Computed values

According to r2SCAN, the Au4Ni(110) surface (space group I4/m) (8.9-Å-thick slab) has a mean distance to the nearest neighbour of 2.675 Å, a distance between the film's outermost nuclei of 7.701 Å and a shortest distance between two atoms of 2.626 Å. According to MACE-MPA-0 (machine-learned potential), In2AlNP2 (space group Imm2) has a volume of 20 Å³/atom.